r²SCAN predicts that Be2Ge2As3P (C2, #5) has a rms displacement at 298 K (Be, a) of 0.090 Å, a rms displacement at 298 K (Be, b) of 0.090 Å, a rms displacement at 298 K (Be, c) of 0.090 Å, a rms displacement at 298 K (Ge, a) of 0.075 Å, a rms displacement at 298 K (Ge, b) of 0.077 Å and a rms displacement at 298 K (Ge, c) of 0.077 Å. r²SCAN gives orthorhombic La(CO3)(OH) (P2_12_12_1, #19) (temperature: 300 K) a frequency below which heat is carried (90%) of 181 cm-1.